Computed values

We ran r²SCAN+rVV10 on the K2PbSnI2Cl4 (101) surface (P2_1/c) and found that its surface energy is 0.2 J/m². We ran r2SCAN on the Co2Au3Al3 (001) surface (P4/mmm) and found that its surface energy is 1.0 J/m². When the ZrCu4Zn (111) surface (F-43m) is calculated with r2SCAN, the surface energy is 1.8 J/m². We ran r²SCAN+rVV10 on the Nb3V2Ge3C (10-10) surface (P6_3/mcm) and found that its surface energy is 2.2 J/m². We ran PBEsol on the Zr2GeSiTe2 (001) surface (P-4m2) and found that its surface energy is 0.2 J/m². We ran r2SCAN on the ordered Mg0.75Zn0.25S (331) surface (P-43m) and found that its surface energy is 0.8 J/m². When the TiNiGe half-Heusler (110) surface (non-spin-polarized) is calculated with r²SCAN+rVV10, the surface energy is 2.6 J/m². When the Sr3Ga3Ge2TaO14 (10-10) surface (P321) is calculated with r2SCAN, the surface energy is 1.0 J/m². When the Hf6Ge11 (11-1) surface (P1) is calculated with r2SCAN, the surface energy is 1.4 J/m². When the NiGaSn (0001) surface (R-3m) (non-spin-polarized) is calculated with PBEsol, the surface energy is 0.8 J/m². When the Nb5O4 (100) surface (I4/m) is calculated with PBEsol, the surface energy is 1.0 J/m². We ran r²SCAN+rVV10 on the CaIn2Se4 (111) surface (Pnma) and found that its surface energy is 0.6 J/m². We ran r2SCAN on the V6TcRh (116) surface (I4/mmm) and found that its surface energy is 3.1 J/m². When the (010) surface of SrO2·8H2O (P2/c) (another cut) is calculated with r2SCAN (remark: may be polar), the surface energy is 0.3 J/m². When the Y2BiO2 (013) surface (Amm2) is calculated with r2SCAN, the surface energy is 0.8 J/m². We ran r2SCAN on the ZrIrPt2 (221) surface (P4/mmm) and found that its surface energy is 2.5 J/m². We ran r2SCAN on the Ti3Ga2N2 (001) surface (I4/mmm) and found that its surface energy is 0.7 J/m². We ran r²SCAN+rVV10 on the (11-22) surface plane of tin(II) chloride (SnCl2) (P-3m1) (remark: perhaps lowered by a distortion) and found that its surface energy is 0.1 J/m². When the HgIn2SnSe2S4 (001) surface (I4_1/amd) is calculated with r²SCAN+rVV10, the surface energy is 0.3 J/m². We ran r²SCAN+rVV10 on the RaNbO3 (11-22) surface (P6_3/mmc) and found that its surface energy is 1.5 J/m². We ran r2SCAN on the LaNi2As2 (101) surface (P4/nmm) (non-spin-polarized) and found that its surface energy is 1.1 J/m². When the antifluorite diberyllium carbide (111) surface is calculated with r2SCAN, the surface energy is 1.5 J/m². We ran r2SCAN on the (110) surface of GeSi2C3 (Cmc21) and found that its surface energy is 2.6 J/m². We ran r2SCAN on the Rb4La4Ta6ReSbO28 (11-1) surface (Cm) (remark: may be polar) and found that its surface energy is 0.8 J/m². When the (001) surface of Ta2CSe (P4/nmm) is calculated with r2SCAN, the surface energy is 0.1 J/m². We ran r2SCAN on the zinc-blende magnesium telluride (100) surface and found that its surface energy is 0.6 J/m². We ran r2SCAN on the (211) surface of Ba3Ta4O12 (Im-3m) and found that its surface energy is 1.4 J/m². We ran r²SCAN+U on the Be2NiAl2GeO8 (210) surface (P2_1/m) (remark: may be polar) and found that its surface energy is 2.1 J/m². We ran r2SCAN on the LaHg2Ga3 (001) surface (Cmcm) and found that its surface energy is 0.6 J/m². We ran r2SCAN on the ScAl3O6 (011) surface (Pna2_1) (remark: may be polar) and found that its surface energy is 1.4 J/m². When the (101) surface of WSi2 (Fddd) is calculated with r2SCAN, the surface energy is 1.8 J/m². We ran r2SCAN on the Ti4Re3Pd (201) surface (P4/mmm) and found that its surface energy is 2.9 J/m².